Simulation summary

* Ta12SnCa7O38 [No. 1], ISPIN = 1: r2SCANh density ρ 6.59 g/cm^3
* CdCa2As2 [No. 36]: r2SCAN+rVV10 density ρ 4.54 g/cm^3, decomposition energy ΔEd (compound minus competing phases) -51 meV per atom, cohesive energy (E_coh) 3.50 eV/atom
* Ta32CaBa7O88 [No. 149]: r²SCAN density ρ 7.95 g/cm^3, decomposition energy ΔEd (compound minus competing phases) 11 meV per atom, cohesive energy (E_coh) 7.26 eV/atom
* HfCu2Ca2S5 [No. 12]: r2SCAN+rVV10 density ρ 4.79 g/cm^3, decomposition energy ΔEd (compound minus competing phases) 7 meV per atom, cohesive energy (E_coh) 5.08 eV/atom
* Sn2CuSb3 [No. 156]: r2SCAN+rVV10 density ρ 6.70 g/cm^3, decomposition energy ΔEd (compound minus competing phases) 104 meV per atom, cohesive energy (E_coh) 3.15 eV/atom, N(EF) 0.47 per eV per atom
* Bi2SeS2 [No. 166]: r2SCAN+rVV10 density ρ 6.85 g/cm^3, decomposition energy ΔEd (compound minus competing phases) 42 meV per atom, cohesive energy (E_coh) 3.18 eV/atom
* LiAlTe2 [I-42d]: r2SCAN+rVV10 density ρ 4.05 g/cm^3, decomposition energy ΔEd (compound minus competing phases) -56 meV per atom, cohesive energy (E_coh) 3.42 eV/atom
* Pb2Rb2Te3 [No. 199]: r2SCAN+rVV10 density ρ 5.94 g/cm^3, decomposition energy ΔEd (compound minus competing phases) 26 meV per atom, cohesive energy (E_coh) 2.96 eV/atom
* GeSi2S6 [I-42d]: r2SCAN+rVV10 density ρ 2.67 g/cm^3, decomposition energy ΔEd (compound minus competing phases) 3 meV per atom, cohesive energy (E_coh) 4.21 eV/atom
* Li3CuFe2O6 [C2/m]: r²SCAN density ρ 4.54 g/cm^3, decomposition energy ΔEd (compound minus competing phases) 51 meV per atom, cohesive energy (E_coh) 4.58 eV/atom
* iridium monoboride [No. 187]: GGA-PBEsol density ρ 15.85 g/cm^3, decomposition energy ΔEd (compound minus competing phases) 21 meV per atom, N(EF) 0.43 per eV per atom
* Zn3O(SO4)2 [P21/m]: r²SCAN density ρ 3.89 g/cm^3, decomposition energy ΔEd (compound minus competing phases) 6 meV per atom, cohesive energy (E_coh) 4.13 eV/atom
* Zr2Sc3 [No. 12]: r²SCAN density ρ 4.36 g/cm^3, decomposition energy ΔEd (compound minus competing phases) 36 meV per atom, cohesive energy (E_coh) 4.67 eV/atom, N(EF) 0.82 per eV per atom
* MgGeTeO6 [No. 102]: r2SCAN+rVV10 density ρ 5.79 g/cm^3, decomposition energy ΔEd (compound minus competing phases) 2 meV per atom, cohesive energy (E_coh) 4.69 eV/atom
* La2Pt4ZnSi3 [P-4m2]: r²SCAN density ρ 10.85 g/cm^3, decomposition energy ΔEd (compound minus competing phases) -10 meV per atom, cohesive energy (E_coh) 5.74 eV/atom, N(EF) 0.49 per eV per atom
* MnSeO3 [P21/c]: r2SCAN+U density ρ 4.17 g/cm^3, decomposition energy ΔEd (compound minus competing phases) -7 meV per atom
* ThY4N5 [No. 87]: r²SCAN density ρ 7.16 g/cm^3, decomposition energy ΔEd (compound minus competing phases) 3 meV per atom, cohesive energy (E_coh) 6.55 eV/atom, N(EF) 0.15 per eV per atom
* AlTc3W2 [No. 123]: r²SCAN density ρ 12.90 g/cm^3, decomposition energy ΔEd (compound minus competing phases) -38 meV per atom, cohesive energy (E_coh) 6.65 eV/atom, N(EF) 0.37 per eV per atom
* Au3Yb [No. 59]: GGA-PBEsol density ρ 16.81 g/cm^3, decomposition energy ΔEd (compound minus competing phases) -15 meV per atom, N(EF) 0.86 per eV per atom
* La4Au4O12H [No. 1]: r²SCAN density ρ 8.33 g/cm^3, cohesive energy (E_coh) 5.12 eV/atom
* 1T-RhTe2 [P-3m1]: r2SCAN+rVV10 density ρ 8.26 g/cm^3, decomposition energy ΔEd (compound minus competing phases) 38 meV per atom, cohesive energy (E_coh) 4.05 eV/atom, N(EF) 0.53 per eV per atom; vs measured: density = 8.26 g/cm³ (X-ray density)
* FeSi4P4 [P1]: r²SCAN density ρ 3.39 g/cm^3, decomposition energy ΔEd (compound minus competing phases) -24 meV per atom, cohesive energy (E_coh) 4.36 eV/atom
* orthorhombic bismuth(III) fluoride: r²SCAN density ρ 7.94 g/cm^3, decomposition energy ΔEd (compound minus competing phases) -314 meV per atom, cohesive energy (E_coh) 3.84 eV/atom; vs measured: BiF3 (phase not stated): density = 8.3 g/cm³, cohesive energy = 3.47 eV per atom (heats of formation)
* Si2Te [P-1]: r2SCAN+U+rVV10 density ρ 3.98 g/cm^3, decomposition energy ΔEd (compound minus competing phases) 257 meV per atom
* orthorhombic platinum monosilicide [No. 62]: r²SCAN density ρ 12.29 g/cm^3, decomposition energy ΔEd (compound minus competing phases) -32 meV per atom, cohesive energy (E_coh) 5.85 eV/atom, N(EF) 0.23 per eV per atom; vs measured: density = 12.4 g/cm³ (MnP type)
* RhMn2Te6 [No. 12]: r2SCAN+rVV10 density ρ 7.04 g/cm^3, decomposition energy ΔEd (compound minus competing phases) 25 meV per atom, cohesive energy (E_coh) 3.49 eV/atom, N(EF) 0.28 per eV per atom
* InSiTe3 [No. 148]: r2SCAN+rVV10 density ρ 5.56 g/cm^3, decomposition energy ΔEd (compound minus competing phases) -38 meV per atom, cohesive energy (E_coh) 3.27 eV/atom
* Pr2NBrCl2 [Ibam]: r2SCAN+rVV10 density ρ 4.91 g/cm^3, decomposition energy ΔEd (compound minus competing phases) 28 meV per atom
* Ni2ThTb [No. 38]: r²SCAN density ρ 10.26 g/cm^3, decomposition energy ΔEd (compound minus competing phases) -18 meV per atom, N(EF) 0.88 per eV per atom
* Pd2Ta3 [No. 139]: r²SCAN density ρ 15.03 g/cm^3, decomposition energy ΔEd (compound minus competing phases) 2 meV per atom, cohesive energy (E_coh) 6.72 eV/atom, N(EF) 0.66 per eV per atom
* SnAg2TeS2 [No. 36]: r2SCAN+rVV10 density ρ 5.45 g/cm^3, decomposition energy ΔEd (compound minus competing phases) 79 meV per atom, cohesive energy (E_coh) 3.30 eV/atom
* ordered Hf1.5Ti0.5N [No. 6]: r²SCAN density ρ 11.60 g/cm^3, cohesive energy (E_coh) 6.91 eV/atom, N(EF) 0.41 per eV per atom